hexagonal LaZnPb [#186] by GGA-PBEsol -> formation energy -0.45 eV per atom